| Crystal | Space group | Theory | Result |
|---|---|---|---|
| Eu$_2$GeRuO$_8$ | P1 | hybrid DFT (HSE06) | computed least direct gap 2.38 eV |
| CsHIF | Cm | hybrid DFT (HSE06) | computed least direct gap 5.28 eV; computed band gap with spin-orbit coupling 5.00 eV; computed least direct gap with spin-orbit coupling 5.00 eV |
| NbWO5 | C2/c | r²SCAN+U | computed least direct gap 1.35 eV; computed band gap with spin-orbit coupling 1.25 eV |
| C12H10AgN5O3 | P-1, no. 2 | hybrid DFT (HSE06) | computed least direct gap 3.91 eV; computed band gap with spin-orbit coupling 3.86 eV |